Computed values

According to DFT (r2SCAN), intermetallic FePdCu (space group Imm2, no. 44) has a formation energy from the elements of -0.06 eV atom⁻¹. At the DFT (r2SCAN) level, RbGa3S5 (rubidium gallium sulfide) (space group P21, no. 4) shows a volumetric mass density of 3.47 g cm⁻³, an energy above the lowest-energy combination of other phases of 32 meV/atom and a cohesive energy per atom of 3.67 eV atom⁻¹. At the hybrid DFT (HSE06) level, SrMg4PbSb2 (strontium magnesium lead antimonide) (space group R-3m, no. 166) shows a calculated energy gap of 0.66 eV. According to DFT (r2SCAN), monoclinic cobalt monogermanide has a modulus of rigidity of 95.7 GPa and a Young's modulus (Y) of 241 GPa. According to a learned potential, which relaxed it where DFT didn't, C3IrMnN3 (space group P21/m, no. 11) has a volume of the structure optimised with an ML potential alone of 13.88 Å³/atom, an energy of formation from structural optimisation using only a machine-learning force field of 0.111 eV atom⁻¹ and a ML-potential energy above competing phases at the potential's own optimised structure of 239 meV/atom. At the DD-r2SCANH with spin-orbit coupling level, Rb3Lu3Te2S4 (space group P-3m1) shows a calculated energy gap of 1.41 eV. According to r2SCAN+rVV10, chlorine trifluoride (ClF3) (space group C2/m, no. 12) has a formation energy from the elements of -0.73 eV atom⁻¹. According to DFT (r2SCAN), CuZn2GaO4 (space group P-3m1) has a mean atomic volume of 11.4 Å³/atom.